| formula | symmetry | system | functional | remark | surface energy [J/m²] |
|---|---|---|---|---|---|
| Nb3Mo4 | C2/m | (001) surface, 21.3 Å film | LDA | doubtful: it includes the strain energy of another functional's geometry | 3.46 |